{"compound": "ordered Ge0.5Si0.5O2", "space_group": "C2", "method": "r²SCAN", "electron band mass [m_e]": 0.56}
{"compound": "C7H7BrO4", "space_group": "P-1", "method": "r2SCAN+D4", "remark": "doubtful", "harmonic average of the effective mass of holes over crystal directions [m_e]": 4.470}
{"compound": "rock-salt LaS", "method": "GGA-PBEsol", "electronic density of states near the Fermi level (within about 0.2 eV) [states/eV per atom]": 0.561, "Hill-averaged shear modulus G_H [GPa]": 43.43, "Young's modulus (Voigt–Reuss–Hill average) [GPa]": 112.2, "C11 [GPa]": 220.9, "C12 [GPa]": 24.59, "C44 [GPa]": 23.35}
{"compound": "ordered Ba0.75Ca0.25Se", "space_group": "P4/mmm", "method": "r²SCAN", "Debye temperature from elastic constants [K]": 232.9}